Computed values

Q: What does HSE06 give for Co substituting for Ga in β-Ga₂O₃ (on the Ga site with 6 O neighbours at a mean 2.00 Å, net spin 1 μB at charge +1 and 0 μB at charge 0) (remark: the spin is unsure)?
A: The mass-weighted lattice relaxation ΔQ between the +1 and 0 charge states is 1.09 amu^½ Å and the ΔR_max between charge states +1 and 0 is 0.06 Å.